Formula, Space group, System, Functional, Remark, Result
the reaction AlH2I* → AlHI* + H* on Al/Ir-terminated IrAl(110), -, -, harmonic transition-state theory on RPBE//rev-vdW-DF2, a bond is so stretched that an adsorbate may be little more than its pieces, "log10 kf(200 °C) in s⁻¹ 12.7; log10 kf(300 °C) in s⁻¹ 12.8; log10 kf(400 °C) in s⁻¹ 12.9; log10 of the reverse rate coefficient in s⁻¹ per surface site at 300 °C, for unit coverages of the reacting species 9.9"
TiN, "Fm3̄m, No. 225", "carbon atoms randomly occupying nitrogen lattice sites, concentration 6% on the nitrogen sublattice, 2.9 per 100 sites overall", PBEsol, -, typical spacing from one carbon atom to the closest other carbon atom 4.49 angstrom; typical shortest C–N distance for each C atom 2.98 angstrom; typical shortest C–Ti distance for each C atom 2.09 angstrom; typical spacing from one nitrogen atom to the closest other nitrogen atom 2.97 angstrom; typical shortest N–Ti distance for each N atom 2.10 angstrom; typical spacing from one titanium atom to the closest other titanium atom 2.97 angstrom